## CdRh4Zn2Ge [P4/mmm, #123]
HSE12s results
calculated band gap: 0.00 eV

## Hf4IrAs [P4/mcc, #124], (101) face, 4.2 Å slab
r2SCAN results
calculated band gap: 0.00 eV

## Cu2AlBSe4 [I-4, #82], (100) face, 5.4 Å slab
HISS+SOC results
remark: doubtful: the cells may differ in a second way, such as a distortion that only some of them made, so their differences needn't come from the stated change
calculated band gap: 2.17 eV

## ordered Sr2Sn0.5Si0.5O4 [F222, #22]
DD-r2SCANH results
calculated band gap: 5.87 eV

## europous chloride [Pnma, #62], (010) face, 4.4 Å slab
r2SCAN results
calculated band gap: 1.62 eV

## ordered MgTe0.25Se0.25S2.5 [P-1, #2]
HSE06 results
calculated band gap: 0.00 eV

## Ba2MgBi2 [Ibam, #72]
SCAN+rVV10 results
calculated band gap: 0.75 eV

## FeTi2Si2 [C2/m, #12], (010) face, 5.6 Å slab
PBEsol+DMFT results
calculated band gap: 0.00 eV

## YAuSi [Pnma, #62], (001) face, 11.6 Å slab
r2SCAN results
calculated band gap: 0.00 eV

## Pd3Ni, (0001) film, about 9 Å thick, with Co for the outermost Pd
PBEsol results
calculated band gap: 0.00 eV

## LaPd2GaGe [P4/nmm, #129]
PBEsol results
calculated band gap: 0.00 eV

## ordered InTe0.125S0.25Se0.625 [Pm, #6]
r2SCAN+D4 results
calculated band gap: 0.93 eV